hexagonal Nb₂W₃C₂N₃ in P-6m2; PBEsol+DMFT; largest local d moment surviving at long times in the paramagnet 0.051 Bohr magnetons; largest instantaneous d-shell magnetic moment 1.614 Bohr magnetons; mass enhancement factor 1.024
tetragonal MnCo₇ in P4/mmm; PBEsol+DMFT; largest local d moment surviving at long times in the paramagnet 2.483 Bohr magnetons; largest instantaneous d-shell magnetic moment 2.989 Bohr magnetons
TiIn in Pmma; PBEsol+DMFT; largest local d moment surviving at long times in the paramagnet 0.469 Bohr magnetons; largest instantaneous d-shell magnetic moment 1.721 Bohr magnetons; mass enhancement factor 1.457
trigonal Ir₂Ni in P-3m1, ε_[11-20] = +1%, uniaxial; PBEsol+DMFT; largest local d moment surviving at long times in the paramagnet 0.162 Bohr magnetons; largest instantaneous d-shell magnetic moment 1.052 Bohr magnetons; mass enhancement factor 1.288
Nb2AgC in R-3m; PBEsol+DMFT; largest local d moment surviving at long times in the paramagnet 0.092 Bohr magnetons; largest instantaneous d-shell magnetic moment 1.700 Bohr magnetons; mass enhancement factor 1.088
cubic Pd₂AgSn in Fm-3m; PBEsol+DMFT; largest local d moment surviving at long times in the paramagnet 0.015 Bohr magnetons; largest instantaneous d-shell magnetic moment 0.653 Bohr magnetons; mass enhancement factor 1.015
Sc3RuGa2Al3 in P-62m; PBEsol+DMFT; largest local d moment surviving at long times in the paramagnet 0.050 Bohr magnetons; largest instantaneous d-shell magnetic moment 1.421 Bohr magnetons; mass enhancement factor 1.029
tetragonal Sr₃V₂O₆ in I4/mmm; PBEsol+DMFT; largest local d moment surviving at long times in the paramagnet 1.777 Bohr magnetons; largest instantaneous d-shell magnetic moment 2.108 Bohr magnetons; mass enhancement factor 5.714
tetragonal Zr₂PdAu in P4/mmm; PBEsol+DMFT; largest local d moment surviving at long times in the paramagnet 0.000 Bohr magnetons; largest instantaneous d-shell magnetic moment 0.769 Bohr magnetons; mass enhancement factor 1.004
monoclinic MoPtGe in P2₁/m; PBEsol+DMFT; largest local d moment surviving at long times in the paramagnet 0.082 Bohr magnetons; largest instantaneous d-shell magnetic moment 1.728 Bohr magnetons; mass enhancement factor 1.069
tetragonal LuCr₂Si₂ in I4/mmm; PBEsol+DMFT; largest local d moment surviving at long times in the paramagnet 1.088 Bohr magnetons; largest instantaneous d-shell magnetic moment 2.251 Bohr magnetons; mass enhancement factor 2.148
trigonal Cu₃CdZn₂O₆ in P3m1; PBEsol+DMFT; largest local d moment surviving at long times in the paramagnet 0.947 Bohr magnetons; largest instantaneous d-shell magnetic moment 0.977 Bohr magnetons